Computed values

DFT-PBEsol predicts that a neutral Ag vacancy (VAg) in AgAl2Sc2 (#127) (supercell size: 30 atoms, reference: pure elements) has an E_f of 1.96 eV.
PET-OMat-S (machine-learned potential) gives a neutral Ni vacancy in Ni3N (P6322) (24-atom cell, N-rich) an E_f of 0.85 eV.
DFT-PBEsol gives a neutral B interstitial (B_i) in CaPt2 (#194) (36-atom host supercell, Pt-rich regime) an E_f of 1.14 eV.
r2SCAN+D3(BJ)-ATM gives neutral Pd on the Ge site (PdGe) (site 2 of 3) in Ge4Pd3RhY2 (#115) (supercell size: 40 atoms, reference: pure elements) an E_f of -0.26 eV.
HSE06+D3(BJ) gives a neutral Se vacancy (VSe) (site 4 of 4) in Hf3S2Se6Zr (#1) (supercell size: 36 atoms, reference: pure elements) (remark: doubtful: it includes the strain energy of another functional's geometry) an E_f of 4.02 eV.
DFT-PBEsol predicts that a neutral H interstitial (H_i) in O4VZr (#13) (supercell size: 24 atoms, reference: pure elements) has an E_f of 0.53 eV.
DFT-PBEsol predicts that a neutral native O interstitial (O_i) in FrLiO4W (#82) (supercell size: 28 atoms, reference: pure elements) (remark: doubtful: the cell isn't fully relaxed) has an E_f of 2.92 eV.
mBEEF gives a neutral Zr vacancy (13-fold site) in Zr6RhAs2 (P31m) (27-atom cell, from the pure elements) (remark: doubtful: it includes the strain energy of another functional's geometry) an E_f of 2.89 eV.
DFT-r2SCAN predicts that a neutral Zn vacancy (site 2 of 3) in Mg3Cd2Zn3O8 (Cm) (32-atom cell, from the pure elements) has an E_f of 5.97 eV.
DFT-PBEsol predicts that neutral Cu on the Al site (CuAl) (next to 2 Al, 4 Cu and 6 Ta) in Al4Cu4Ta3W (#8) (supercell size: 36 atoms, reference: pure elements) has an E_f of 0.95 eV.
DFT-r2SCAN gives a neutral Ti vacancy (VTi) (site 6 of 6) in Cu5RuTi6 (#99) (supercell size: 48 atoms, reference: pure elements) an E_f of 2.47 eV.
DFT (LDA) gives a neutral native Au interstitial (Au_i) in AuO2Rh (#194) (supercell size: 32 atoms, reference: pure elements) (remark: doubtful: it includes the strain energy of another functional's geometry) an E_f of 5.29 eV.
DFT-HSE06 predicts that a neutral F vacancy (Vac_F) in AgF6V (#148) (supercell size: 32 atoms, reference: pure elements) (remark: doubtful: it includes the strain energy of another functional's geometry) has an E_f of 1.89 eV.
DFT-HSE06 gives a neutral Mg-on-Zn antisite in Mg4LaZn (Pmma) (24-atom cell, from the pure elements) (remark: doubtful: it includes the strain energy of another functional's geometry) an E_f of 0.78 eV.
MACE-MPA-0 (machine-learned potential) predicts that a neutral Au vacancy (VAu) in As2AuCs4Cu (#12) (supercell size: 32 atoms, reference: pure elements) has an E_f of 1.28 eV.
r2SCAN+SOC gives a neutral Ag vacancy (VAg) (next to 2 Ag, 6 Hf and 3 Zn) in AgHfZn (#189) (supercell size: 27 atoms, reference: pure elements) (remark: doubtful: it includes the strain energy of another functional's geometry) an E_f of 1.42 eV.
r2SCAN+D4 gives a neutral Zn vacancy (VZn) (site 2 of 3) in CdO6Zn5 (#21) (supercell size: 24 atoms, reference: pure elements) (remark: doubtful: it includes the strain energy of another functional's geometry) an E_f of 6.04 eV.
SOGGA gives a neutral Cs vacancy (VCs) in cesium hexabromouranate(IV) (#225) (supercell size: 36 atoms, reference: pure elements) (remark: doubtful: it includes the strain energy of another functional's geometry) an E_f of 2.39 eV.
PET-OMAD-S (machine-learned potential) predicts that neutral Sn on the Pb site (SnPb) (site 2 of 5) in Pb5S3Se3Sn (#6) (supercell size: 24 atoms, reference: pure elements) has an E_f of 0.19 eV.
DFT (LDA) gives neutral Yb on the Mn site (YbMn) in MnS4Yb2 (#227) (supercell size: 28 atoms, reference: pure elements) (remark: doubtful: it includes the strain energy of another functional's geometry) an E_f of -3.21 eV.
DFT-HSE06 gives a neutral Al vacancy (14-fold site) in CaMn4Al8 (Immm) (26-atom cell, from the pure elements) (remark: doubtful: it includes the strain energy of another functional's geometry) an E_f of -6.20 eV.
DFT-PBEsol predicts that a neutral C interstitial in IrCu7 (Fm-3m) (32-atom cell, Cu-rich) has an E_f of 1.53 eV.
DFT-HSE06 predicts that a neutral Mo vacancy (VMo) (site 2 of 3) in Mo3N6TiZr2 (#149) (supercell size: 36 atoms, reference: pure elements) (remark: doubtful: it includes the strain energy of another functional's geometry) has an E_f of 3.08 eV.
rVV10 gives a neutral Xe interstitial (Xe_i) in La5Pb3Se (#193) (supercell size: 36 atoms, reference: pure elements) (remark: doubtful: it includes the strain energy of another functional's geometry) an E_f of 4.18 eV.
DFT-PBEsol gives a neutral O vacancy (VO) (site 2 of 2) in CoO6Sc2Sn (#146) (supercell size: 40 atoms, reference: pure elements) an E_f of 4.65 eV.
PET-MAD-S 1.6 (machine-learned potential) gives a neutral C vacancy (VC) (next to 1 Ta, 2 W and 3 Zr) in C4TaWZr2 (#10) (supercell size: 32 atoms, reference: pure elements) an E_f of 0.58 eV.
OFR2 predicts that neutral Ga on the In site (GaIn) (next to 3 As and 1 P) in As6Ga5In3P2 (#5) (supercell size: 32 atoms, reference: pure elements) (remark: doubtful: it includes the strain energy of another functional's geometry) has an E_f of -0.16 eV.
r2SCAN+D3(BJ) gives neutral S on the Se site (SSe) (site 3 of 7) in HfS3Se7Sn4 (#156) (supercell size: 45 atoms, reference: pure elements) an E_f of -0.26 eV.
SCAN+rVV10 gives a neutral Si-on-Sn antisite in Si2GeSn (P-3m1) (32-atom cell, from the pure elements) (remark: doubtful: it includes the strain energy of another functional's geometry) an E_f of -0.13 eV.
DFT-HSE06 gives a neutral Te-on-Si antisite in Y4SiPTe2 (P2/m) (32-atom cell, from the pure elements) (remark: doubtful: it includes the strain energy of another functional's geometry) an E_f of -1.07 eV.
DFT-r2SCAN predicts that a neutral native C interstitial (C_i) in C4TaTi3 (#65) (supercell size: 32 atoms, reference: pure elements) has an E_f of 4.26 eV.
DFT (LDA) predicts that a neutral Ga vacancy (VGa) (site 1 of 4) in AlGa4In3Sb8 (#8) (supercell size: 48 atoms, reference: pure elements) (remark: doubtful: it includes the strain energy of another functional's geometry) has an E_f of 2.45 eV.